First-principles data

formula; space group; system; functional; remark; result
low quartz (silica); -; B dopant on a Si site adjacent to Na at an interstitial site (B_Si–Na_i), in its lowest form at each charge; HSE06; "the supercell may bias an open shell's anisotropy; not checked against measurements"; "lowest eigenvalue of the elastic dipole tensor in charge state +1, with the Fermi level at the VBM (positive for lattice expansion) -4.7 eV; middle eigenvalue of the elastic dipole tensor, charge state +1, EF at the valence band maximum (positive for lattice expansion) -2.1 eV; most positive principal value of the elastic dipole tensor for charge state +1, Fermi level pinned at the VBM (positive for an expansive defect) 10.0 eV"
zinc blende gallium arsenide; -; Mg dopant on a Ga site adjacent to an O dopant on an As site (Mg_Ga–O_As), in its lowest form at each charge; HSE06; -; "lowest principal value of the force dipole tensor at defect charge q = 0 (positive when it dilates the crystal) -9.0 eV; intermediate principal elastic dipole component, charge 0 (sign convention: positive = expansive) -6.6 eV; largest eigenvalue of the defect force-dipole tensor at charge 0 (positive when the defect expands the lattice) 1.7 eV"
sinoite (disilicon dinitride oxide); -; Al at an interstitial site (Al_i), in the lowest form on its migration path; PBEsol; not checked against measurements; "lowest eigenvalue of the elastic dipole tensor in charge state +3, with the Fermi level at the VBM (positive for lattice expansion) -24.0 eV; middle eigenvalue of the elastic dipole tensor, charge state +3, EF at the valence band maximum (positive for lattice expansion) -22.2 eV; most positive principal value of the elastic dipole tensor for charge state +3, Fermi level pinned at the VBM (positive for an expansive defect) -18.9 eV"
hexagonal lanthanum oxide; #164; F dopant on an O site adjacent to a Ge dopant on a La site (F_O–Ge_La), in its lowest form at each charge; HSE06; not checked against measurements; "lowest principal value of the force dipole tensor at defect charge q = 0 (positive when it dilates the crystal) 1.1 eV; intermediate principal elastic dipole component, charge 0 (sign convention: positive = expansive) 2.2 eV; largest eigenvalue of the defect force-dipole tensor at charge 0 (positive when the defect expands the lattice) 6.1 eV"